[r2SCAN meta-GGA] InRhCa2Ba [P4/mmm, no. 123]: mean ε2 over 800–2500 nm (interband only, no Drude term) = 16